1. ligand-exchange pathway from WOF₄ + AlI₃ to WOF₃I + AlFI₂ in the gas phase: r2SCAN-D4//ωB97X-D3(BJ) (remark: not checked against measurements) ΔH_rxn at 298 K 4.7 kJ/mol
2. gas-phase protolysis Ti(N(CH3)2)2Cl2 + CH3OH → Ti(N(CH3)2)(CH3O)Cl2 + HN(CH3)2: CCSD(T)//ωB97X-D3(BJ) (remark: the same calculation in ωB97M-V missed its lab check on transition metals' reaction enthalpies) ΔH_rxn at 298 K -48.3 kJ/mol
3. abstraction reaction ZrF₄ + GeH₃ → ZrF₃ + GeH₃F in the gas phase: r2SCAN-D4//ωB97X-D3(BJ) (remark: the same calculation in ωB97M-V missed its lab check on transition metals' reaction enthalpies) ΔH_rxn at 298 K 130.1 kJ/mol
4. the gas-phase addition Mo((CH3)3CN)2Cl2 + BH3 → MoH(BH2NC(CH3)3)((CH3)3CN)Cl2: PBE0-D3(BJ)//ωB97X-D3(BJ) (remark: not checked against measurements; a species has a lower, rearranged form) ΔH_rxn at 298 K -99.9 kJ/mol
5. gas-phase ligand exchange MoCp2Cl2 + AlCl3 → MoCpCl3 + AlCpCl2: r2SCAN-D4//ωB97X-D3(BJ) (remark: not checked against measurements) ΔH_rxn at 298 K 76.2 kJ/mol
6. gas-phase abstraction Si(CH3)3(N(CH3)2) + Cl → Si(CH2)(CH3)2(N(CH3)2) + HCl: PBE0-D3(BJ)//ωB97X-D3(BJ) ΔH_rxn at 298 K -12.8 kJ/mol
7. the gas-phase protolysis SnClF3 + HF → SnF4 + HCl: PW6B95-D3(BJ)//ωB97X-D3(BJ) ΔH_rxn at 298 K 39.3 kJ/mol
8. gas-phase oxidative-addition pathway from IrCl(CO)₃ + CH₄ to IrH(CH₃)Cl(CO)₃: PBE0-D3(BJ)//ωB97X-D3(BJ) (remark: the same calculation in ωB97M-V missed its lab check on transition metals' reaction enthalpies) ΔH_rxn at 298 K 48.1 kJ/mol